Calculated properties

Crystal, Case, Theory, Remark, "Built-in voltage V_bi (top minus bottom electron barrier, D = 0) [V]"
short-circuited Ru(0001)/Hf0.5Zr0.5O2(111)/Ru(0001) capacitor with a polar Pca2_1 film, "6 cation planes thick, ordered alloy, hcp Ru strained to fit the film, abrupt single-domain model, polarization counted from cubic fluorite, with Zr in place of all the outermost cations at its top interface", LDA on r2SCAN+rVV10 geometries, "not checked against measurements; such voltages were far off in lab checks, mostly with the wrong sign", 0.04